## GaNiRuSc (space group F-43m)
hybrid DFT (HSE06) results
volume: 14.1 Å³ per atom

## K2RbLiOI2 (space group I4mm)
DFT (LDA) results
remark: doubtful: it includes the strain energy of another functional's geometry
formation energy: -1.55 eV per atom